DFT results

formula, symmetry, theory, result
monoclinic Cs5Br2Cl3, No. 12, r2SCAN+rVV10, Bader partial charge averaged over Cs sites 0.85 e; Bader partial charge averaged over Br sites -0.84 e; Bader partial charge averaged over Cl sites -0.85 e
ZrSe2IBr, P-1, r2SCAN+rVV10, Bader partial charge averaged over Zr sites 1.99 e; Bader partial charge averaged over Se sites -0.42 e; Bader partial charge averaged over I sites -0.52 e; Bader partial charge averaged over Br sites -0.62 e
Co3Ni, Pm-3m, r²SCAN, Bader partial charge averaged over Co sites 0.08 e; Bader partial charge averaged over Ni sites -0.23 e
Ca4Ir7As6, Im-3m, r²SCAN, Bader partial charge averaged over Ca sites 1.38 e; Bader partial charge averaged over Ir sites -0.58 e; Bader partial charge averaged over As sites -0.24 e
orthorhombic LaMgCo, No. 63, r²SCAN, Bader partial charge averaged over La sites 1.14 e; Bader partial charge averaged over Mg sites 0.08 e; Bader partial charge averaged over Co sites -1.22 e
tetragonal MnCu4Au5, No. 123, r²SCAN, Bader partial charge averaged over Mn sites 1.02 e; Bader partial charge averaged over Cu sites 0.36 e; Bader partial charge averaged over Au sites -0.50 e
triclinic C15H7FO2, No. 2, r2SCAN+rVV10, Bader partial charge averaged over C sites 0.16 e; Bader partial charge averaged over H sites 0.09 e; Bader partial charge averaged over O sites -1.18 e; Bader partial charge averaged over F sites -0.69 e
K2PtCl6-type Rb2MoBr6, -, r2SCAN+U+rVV10, Bader partial charge averaged over Rb sites 0.87 e; Bader partial charge averaged over Mo sites 1.73 e; Bader partial charge averaged over Br sites -0.58 e
PdAuSn2, P-3m1, r²SCAN, Bader partial charge averaged over Pd sites -0.59 e; Bader partial charge averaged over Au sites -0.76 e; Bader partial charge averaged over Sn sites 0.67 e
C11H11FN2OS, P-1, r2SCAN+rVV10, Bader partial charge averaged over C sites 0.30 e; Bader partial charge averaged over H sites 0.11 e; Bader partial charge averaged over O sites -1.22 e; Bader partial charge averaged over N sites -1.27 e; Bader partial charge averaged over S sites -0.07 e; Bader partial charge averaged over F sites -0.70 e
orthorhombic Ag5Bi, No. 65, r²SCAN, Bader partial charge averaged over Ag sites -0.02 e; Bader partial charge averaged over Bi sites 0.11 e
KV2Br8, C2/m, r2SCAN+U+rVV10, Bader partial charge averaged over K sites 0.87 e; Bader partial charge averaged over V sites 1.63 e; Bader partial charge averaged over Br sites -0.52 e
tetragonal CaLaCu, No. 107, r2SCAN+rVV10, Bader partial charge averaged over Ca sites 1.15 e; Bader partial charge averaged over La sites 0.47 e; Bader partial charge averaged over Cu sites -1.62 e
Rb3P11, Pbcn, r2SCAN+rVV10, Bader partial charge averaged over Rb sites 0.81 e; Bader partial charge averaged over P sites -0.22 e
K2NaAlSb2, Ibam, r2SCAN+rVV10, Bader partial charge averaged over K sites 0.76 e; Bader partial charge averaged over Na sites 0.78 e; Bader partial charge averaged over Al sites 1.60 e; Bader partial charge averaged over Sb sites -1.95 e
tetragonal Nb8PdGe2Sb4, No. 121, r²SCAN, Bader partial charge averaged over Nb sites 0.74 e; Bader partial charge averaged over Pd sites -0.50 e; Bader partial charge averaged over Ge sites -1.06 e; Bader partial charge averaged over Sb sites -0.82 e